Comparing methods with experiment: density

hexagonal Laves phase TaCr2: calculated: PBEsol 11.72 g/cm³; r2SCAN 11.53 g/cm³; r²SCAN+rVV10 11.62 g/cm³; LDA 12.02 g/cm³; PBE 11.34 g/cm³ | experiment: 11.2 g/cm³ (C14)
sellaite (MgF2): calculated: PBEsol 3.165 g/cm³; r²SCAN+rVV10 3.21 g/cm³; PBE0 3.15 g/cm³; HSE06 3.145 g/cm³; PBE 3.057 g/cm³ | experiment: 3.18 g/cm³ (Irtran 1)
Rb2Fe(SO4)2·6H2O (P21/c): calculated: r²SCAN+U 2.54 g/cm³ | experiment: 2.516 g/cm³
Cu2MnAl Heusler alloy (Fm-3m): calculated: r2SCAN 6.74 g/cm³; PBE 6.65 g/cm³; PBEsol 6.959 g/cm³ | experiment: 6.55 g/cm³ (bcc, 298 K); 6.6 g/cm³ (β, ordered Heusler, calculated from X-ray structure)
Na3Fe2S4 (Pnma): calculated: r2SCAN 2.75 g/cm³ | experiment: 2.71 g/cm³ (X-ray density, X-ray diffraction)
spinel Tm2CdS4: calculated: LDA 5.896 g/cm³; r²SCAN+D4 5.66 g/cm³; r2SCAN 5.6 g/cm³ | experiment: 5.63 g/cm³ (spinel); 5.64 g/cm³ (spinel, X-ray density)
double hexagonal close-packed Nd: calculated: r2SCAN 6.73 g/cm³ | experiment: 7.008 g/cm³ (dhcp, 297 K); 6960 kg/m³, or 6.96 g/cm³ (hcp); 7.004 g/cm³ (dhcp, 298 K)
Ba2Si3O8 (P21/c): calculated: r2SCAN 3.95 g/cm³; HSE06 3.9 g/cm³; r²SCAN0 3.99 g/cm³; r²SCAN+rVV10 4.01 g/cm³ | experiment: 3.93 g/cm³
USbAs (P4/nmm): calculated: PBE 10.03 g/cm³; r2SCAN 9.68 g/cm³; PBEsol 10.45 g/cm³; r²SCAN+rVV10 9.83 g/cm³ | experiment: 9.9 g/cm³ (Cu2Sb type, X-ray density, X-ray diffraction)
Nd2W3O12 (C2/c): calculated: HSE06 6.85 g/cm³; r2SCAN 6.91 g/cm³ | experiment: 7030 kg/m³, or 7.03 g/cm³
Ag3AsO4 (P-43n): calculated: PBEsol 6.786 g/cm³; HSE06 6.47 g/cm³; r2SCAN 6.638 g/cm³; PBE 6.316 g/cm³ | experiment: 6.657 g/cm³ (298 K); 6.66 g/cm³ (298 K)
Na2ZrSi4O11 (C2/c): calculated: r2SCAN 2.99 g/cm³ | experiment: 2.97 g/cm³ (vlasovite, natural mineral, specific gravity)
Li2Sb (P-62c): calculated: r2SCAN 3.79 g/cm³ | experiment: 3.79 g/cm³ (Mg2Ga type, directly measured density)
orthorhombic Mo2C: calculated: r2SCAN 9.09 g/cm³; PBE 9.036 g/cm³; PBEsol 9.266 g/cm³; r²SCAN+rVV10 9.15 g/cm³; LDA 9.4 g/cm³ | experiment: 9.18 g/cm³ (β, orthorhombic); 8.9 g/cm³ (α); 9.06 g/cm³ (α, orthorhombic, X-ray density)
Ho3Al5O12 (Ia-3d): calculated: HSE06 6.38 g/cm³ | experiment: 6.3 g/cm³ (garnet); 6.297 g/cm³ (garnet)
TmH2 (Fm-3m): calculated: PBEsol 8.94 g/cm³; r2SCAN 8.78 g/cm³ | experiment: 8.61 g/cm³ (fluorite)